DFT results

## vanadium monoselenide [P6₃/mmc], uniaxially strained by +2% along [0001], zero transverse strain
PBEsol results
remark: not the ground state
net spin moment: 1.06 Bohr magnetons per atom

## BaCuAl₃ [I4mm]
PET-OMat-S (machine-learned potential) results
bulk modulus B: 52 GPa

## Ru₂Si [Fm3̄m], under 12 GPa
optB88-vdW results
remark: without LO-TO splitting
highest-frequency Γ mode without LO–TO splitting: 414 cm-1

## KGaSi [P6̄m2]
r2SCAN results
computed E_gap: 0.33 eV

## Au₃VTe₄ [P4̄3m]
vdW-DF results
lowest zone-center optical phonon frequency (negative if imaginary): 13.24 cm-1

## TiMo₂NbC₂ [Pm]
r2SCAN results
average nearest-neighbor distance at the 3-coordinate Mo site: 2.106 Å

## La₃Zn₂Sn [P4/mmm]
PBEsol results
bulk modulus B: 54 GPa

## CaCdSe₂ [R3̄m]
r2SCAN results
remark: doubtful
hole conductivity effective mass (directional harmonic mean): 0.469 m₀

## Sr₄ZrPb₃O₁₂ [P1̄]
HSE06 results
computed lowest direct bandgap: 2.288 eV

## Na₂VI₃F [Immm]
HSEsol results
largest single-site spin moment (m_max): 2.345 μB

## La₂W₄SiGe₃C₂ [I4mm]
MS1 results
ΔEf: -0.30 eV atom⁻¹

## Si₃C [P4̄m2], (001) biaxial strain, ε = +0.8%
PBEsol results
remark: doubtful
bulk resistivity at room temperature: 55.2 micro-ohm cm

## B2 PtAl [Pm3̄m]
AM05 results
V/N: 14.3 A^3/atom

## Ta₂Nb₂AsSb₃ [Pmm2]
PBEsol results
V/N: 19.8 A^3/atom

## Gd3GaO6 [R3]
AM05+U+SOC results
largest single-site spin moment (m_max): 6.826 μB
magnitude of the largest atomic orbital magnetic moment: 0.009 μB

## Cu₂ZnGeTe₄ [I4̄2m]
BEEF-vdW results
ΔEf: -0.19 eV atom⁻¹